r2SCAN run on palmierite-type O8Sr3V2 finished: spontaneous polarisation = 0.0 μC/cm²